Simulation summary

r²SCAN gives Nb at infinite dilution in B2 RhY an enthalpy of solution of Nb substituting for Rh of 1.69 eV, a heat of solution of niobium on the rhodium sublattice at the solubility limit of 1.69 eV, a volume change per Nb atom substituting for Rh of 9.0 Å^3 and a solute–vacancy binding energy of Nb substituting for Rh of -0.38 eV.